First-principles data

1. CuCd2GaS4 (Cm): r²SCAN atomic volume 22 Å^3/atom
2. Sc4BS3 (R-3m): r²SCAN atomic volume 17 Å^3/atom
3. BaLaCuS3 (Pnma): r²SCAN atomic volume 24 Å^3/atom
4. Sb3O4F (P2/c): r²SCAN atomic volume 16 Å^3/atom
5. NaAcS2 (I41/amd): HSE atomic volume 28 Å^3/atom
6. MgGa2SnN4 (Pmn21): r²SCAN atomic volume 13 Å^3/atom
7. Fe7Ge3 (C2/m): r²SCAN atomic volume 13 Å^3/atom
8. Hf3N (P6322): r²SCAN atomic volume 17 Å^3/atom